Computed values

compound  space group  theory  mean atomic volume [Å³/atom]
K10Au2As3P  P3m1  DFT-PBEsol  33